Calculated properties

PET-MAD-S 1.6 (machine-learned potential) run on orthorhombic Al3As3B2P2 (Imm2) finished: energy of formation = -0.25 eV/atom
MACE-MPA-0+D3(BJ) (machine-learned potential) run on trigonal O2SeSr3 (P-3m1) finished: shear modulus (Hill average) = 33.61 GPa, Young's modulus (Hill average) = 85.59 GPa, elastic constant C11 = 101.5 GPa, elastic constant C12 = 40.79 GPa, elastic constant C13 = 46.02 GPa, elastic constant C33 = 97.86 GPa
LDA run on trigonal AuBiTe2 (P3m1) finished: density of states within about 0.2 eV of the Fermi level = 0.309 states/eV per atom, mean Fermi velocity = 3.428 10⁵ m/s
HSE run on orthorhombic GeO6Ti2 (C222), at the lattice parameters of Ti2SnO6 finished: theoretical band gap = 4.61 eV
HSEsol run on ordered NbTe1.5Se0.5, nanosheet, at the lattice parameters of Hf2Te3Se finished: theoretical band gap = 0.00 eV
GGA-PBEsol run on orthorhombic CdSe2Sn2Te (Imm2) (remark: doubtful) finished: density of states within about 0.2 eV of the Fermi level = 0.105 states/eV per atom
GGA-PBE run on LaLuAl2O6 (I-42m) finished: volume = 10.7 Å³/atom
GGA-PBEsol run on tetragonal Ga2InN4Y (I-4) finished: volume = 13.8 Å³/atom